Simulation summary

At the PBEsol level, the band of the Si-O stretch of OH bonded to Si (mixed with the bend of OH bonded to Si; motion of the slab's own bonds; 9 modes per cell) at the reacting site before the step O-H* + Hf(OMe)4 → O-Hf(OMe)3* + MeOH on α-cristobalite SiO2(101) with 4.9 single silanols per nm² (1.6 nm² cell) (remark: not checked against measurements; rough, from few k-points) shows an infrared band strength per cell, summed over the two in-plane axes of 1100 km/mol.